r2SCAN+rVV10 gives a (0001)-oriented surface of LiBeP (P6_3mc, no. 186) a γ_surf of 0.72 J m⁻². r2SCAN+rVV10 predicts that a (110)-oriented surface of Ag2CuAsSe2S2 (Pmn2_1, no. 31) (remark: perhaps lowered by a distortion) has a γ_surf of 0.33 J m⁻². DFT (r2SCAN) gives a (30-31)-oriented surface of SrHgZn4 (P-6m2, no. 187) a γ_surf of 0.80 J m⁻². r2SCAN+rVV10 predicts that a (10-2)-oriented surface of HgIn6Te4 (P-1, no. 2) has a γ_surf of 0.43 J m⁻². DFT (r2SCAN) predicts that a (131)-oriented surface of Sc6AsSe5 (C2/m, no. 12) has a γ_surf of 0.55 J m⁻². DFT (r2SCAN) gives a (103)-oriented surface of tetragonal yttrium oxyfluoride a γ_surf of 1.04 J m⁻². DFT (r2SCAN) predicts that a (114)-oriented surface of CuSc6N4 (I4/mmm, no. 139) has a γ_surf of 1.48 J m⁻². DFT (r2SCAN) gives a (110)-oriented surface of ordered CdSe0.5S0.5 (I-42d, no. 122) a γ_surf of 0.41 J m⁻². r2SCAN+rVV10 predicts that a (11-22)-oriented surface of Pb3Bi2Te6 (P3_112, no. 151) has a γ_surf of 0.36 J m⁻². DFT (r2SCAN) predicts that the (31-2) surface of MnBeB3 (Cm) (no spin) has a γ_surf of 2.77 J m⁻². r2SCAN+rVV10 gives a (11-2)-oriented surface of LiCdBSe3 (Cc, no. 9) a γ_surf of 0.44 J m⁻². DFT (r2SCAN) gives a (10-12)-oriented surface of MgNi3O7 (P6_3, no. 173) (spin-unpolarized) (remark: may be polar) a γ_surf of 1.41 J m⁻².